Computed values

We ran hybrid DFT (HSE06) on a complex of C on the As site and an As monovacancy in cubic BAs (F4̄3m) (remark: C_As–v_As(0) can rearrange into a lower defect; v_As(0) can rearrange into a lower defect) and found that its complex binding energy (energy cost of separating the pair) for Fermi level in the middle of the gap is 0.87 eV and its complex binding energy (energy cost of separating the pair) for neutral pair from neutral constituents is 1.78 eV.
When antisite Se on the Si sublattice in SnSiSe₃ (P2₁/c) is calculated with r²SCAN+rVV10 with HSE06 band edges (remark: further charges may be stable), the trap level E_t − E_v (2+/0) is 0.40 eV, the trap depth E_c − E_t (2+/0) is 1.81 eV, the trap level E_t − E_v (1-/2-) is 1.09 eV, the trap depth E_c − E_t (1-/2-) is 1.12 eV, the trap level E_t − E_v (2-/3-) is 1.27 eV and the trap depth E_c − E_t (2-/3-) is 0.94 eV.